## bixbyite indium oxide, Ni interstitial migration, path: the lowest for long-range travel, charge +2
GGA-PBEsol results
remark: the supercell may bias an open shell's anisotropy; not checked against measurements
lowest principal value of the saddle's elastic dipole less the ground state's orientation average (positive if it expands the crystal): 1.8 eV
middle principal value of the saddle's elastic dipole less the ground state's orientation average (positive if it expands the crystal): 8.5 eV
highest principal value of the saddle's elastic dipole less the ground state's orientation average (positive if it expands the crystal): 9.8 eV

## WO₃ in the amorphous state, reaction W-O + H2O → W-OH + H-O of one molecule with one W-O bond, at one 1.69 Å bond picked as typical, with the attacked W bonded to 5 O, and the leaving O to 1 W
r2SCAN+rVV10 results
remark: not checked against measurements; a learned potential made the glass; its cells are open ones, with large voids; the search is unsure in glasses with a metal
energy of the molecule beside the bond before it reacts (relative to the free gas and the empty glass): -0.73 eV

## oxygen-vacancy–hydrogen complex near the interface of SiO₂-capped polar GaN, 1.4 Å into the amorphous SiO2 from interface 2, the N face, (000-1), of GaN against SiO2
HSE results
remark: one site in one model; the passivant doesn't stay bonded at the defect; not checked against measurements
binding energy (positive if bound) relative to a free H atom (charge +1 before and after): 3.87 eV
binding energy (positive if bound) relative to a free H atom (Fermi level at the CBM of GaN): 1.93 eV

## alpha-Al2O3 (R-3c), Ga on Al's site next to Ga on Al's site, charge +1, spin 1/2, about C1 symmetry
DD-PBE0 on HSE06 geometries results
net spin on all the Al atoms: -0.02 electrons
net spin on all the Ga atoms: 0.00 electrons
net spin on all the O atoms: 1.02 electrons

## IrAl (Pm3̄m, cubic), Cl randomly substituted for Ir, 6.1 per 100 lattice sites, or 12% of the Ir sites, atoms at rest, averaged over directions
LDA + Kubo-Greenwood on PBEsol geometries results
remark: spin-orbit coupling, which is left out, would probably raise it; many defects may have changed form on relaxing; not fully relaxed
residual resistivity: 141 μΩ cm
residual resistivity per defect concentration: 23 μΩ cm per % of sites

## F-transfer step from adsorbed CCF₃ to the Ir(100) surface, CCF₃* → CCF₂* + F*
harmonic transition-state theory on optB88-vdW//rev-vdW-DF2 results
remark: the same calculation in rev-vdW-DF2 missed its lab check on barriers
log10 of the forward rate constant in s⁻¹ (200 °C): 2.5
log10 of the forward rate constant in s⁻¹ (300 °C): 4.3
log10 of the forward rate constant in s⁻¹ (400 °C): 5.6
log10 of the backward rate constant in s⁻¹ (300 °C, per site at unit coverages): 6.3

## porous OSG (SiCOH) with CH3/Si = 2/3 (Si₂₇C₁₈O₄₅H₅₄ cell), reaction Si-CH3 + CH3OH → Si-OCH3 + CH4 of one molecule with one Si-CH3 bond, at one 1.84 Å bond picked for a low transition state, with the attacked Si bonded to 3 O and 1 C, and the leaving C to 3 H and 1 Si at angles of 111°, 111° and 112° to the bond
r2SCAN on r2SCAN+rVV10 geometries results
remark: barely checked against measurements; the glass is a bond-switching model; probably about 0.2 eV too low, to judge by coupled cluster on molecules
transition-state energy (relative to the free gas and the empty glass): 1.72 eV
activation barrier (from the molecule's lowest state beside the bond): 2.07 eV

## bare MgO(100) surface, surface O atom (bonded to 5 Mg, and to Si of the adsorbate; 0.1 Å above the adsorbate-free surface's top heavy atom) beside intact adsorbed SiH3(NMe2), coverage 0.71 per nm²
r2SCAN on r2SCAN+rVV10 geometries results
Bader charge of O (ground state): -1.69 e
Bader charge of O (with the core hole, counting its charge): -0.98 e

## wurtzite gallium nitride (P6₃mc, hexagonal), complex of Fe on the Ga site and Be in an interstitial position, charge +2, spin 5/2, about Cs symmetry, nucleus: Be with 3 N at 1.66 to 1.67 Å and 6 Ga at 2.26 to 2.61 Å, part of the defect, 3.75 Å from the atom with the most spin
r2SCAN on HSE06 geometries results
isotropic ⁹Be hyperfine coupling a: -1.21 MHz
axial ⁹Be hyperfine coupling b (A∥ = a + 2b): -0.27 MHz
quadrupole coupling eQVzz/h of ⁹Be: 1.74 MHz
net spin on the atom (in its Voronoi cell): 0.018 electrons

## zinc-blende boron arsenide, Ni on the B site, net spin 3 μB at charge 0 and 2 μB at charge -1
r²SCAN results
remark: such values missed their lab check
emission width at 0 K (hole capture at charge -1): 0.13 eV

## clean rutile TiO₂(110), ordered monolayer of the thiol C6HF5S (R-SH → RS* + H*, R = pentafluorophenyl, H* on a surface anion), 3.49 molecules per nm², 2 per cell
rev-vdW-DF2 results
remark: sensitive to the slab's thickness; not every molecule is bonded to the surface; protons moved, so the layer isn't quite the equation's product
mean number of bonds to the surface: 1 per molecule
bond length from the molecule's F to the surface's Ti: 2.36 Å
bond length from the molecule's S to the surface's Ti: 2.42 Å

## a-Ga-Zn-O (cation ratio Ga:Zn = 5:1), Ga atom (bonded to 4 O at 1.77 to 1.93 Å), defect-free, quenched sample 3
r²SCAN results
remark: such values missed their lab check; a learned potential made the glass
quadrupole coupling C_Q of ⁷¹Ga: -32.8 MHz
field-gradient asymmetry η: 0.59